First-principles data

* Mn5In2Si (#139), (114) slab: PET-MAD E_ads(N2, molecular) (MLIP energies and geometries) -2.14 eV
* Hf4NiN2 (#63), (130) slab: PET-MAD E_ads(N2, molecular) (MLIP energies and geometries) -2.87 eV
* Tb4RuGa12 (Im-3m), (111) surface: PET-MAD E_ads(N2, molecular) (MLIP energies and geometries) -1.36 eV